Simulation summary

| Formula | Case | Functional | Remark | Vacuum-level shift upon adsorption (vs. the adsorbate-free surface) [eV] |
|---|---|---|---|---|
| F/a-HfO2 at 6.7 F atoms nm⁻² | intact adsorbed MeOH, surface coverage 0.84 nm⁻² | r2SCAN on r2SCAN+rVV10 geometries | one small patch, and a learned potential made the glass; the surface is metastable, as it has a lower form; a bond of the surface opens | -0.54 |